Calculated properties

Crystal & Space group & Functional & Mixing enthalpy with respect to P4/mmm FeRh$_3$Al$_2$ and P4/mmm FeRh$_3$Ga$_2$ [meV/atom] & Poisson's ratio (Voigt–Reuss–Hill average) & Longitudinal sound velocity v$_l$ (polycrystalline) [km s⁻¹] & S-wave velocity of the polycrystalline material [km s⁻¹] & θ$_D$ from the mean sound velocity [K] \\
\hline
Al$_3$Fe$_2$GaRh$_6$ & I4mm, No. 107 & DFT (PBEsol) & -0.262 & 0.306 & 6.096 & 3.222 & 454.8 \\